Calculated properties

According to r2SCAN+rVV10, Cs2TiBr6 (space group Fm-3m) has a density of 4.40 g/cm³ and a cohesive energy of 3.47 eV/atom.